Simulation summary

[r²SCAN] sodium lithium gold bromide Na3LiAu4Br8 in No. 166: atomic volume = 31 Å³ per atom
[PBEsol] CdPbAsSb in No. 24: atomic volume = 33 Å³ per atom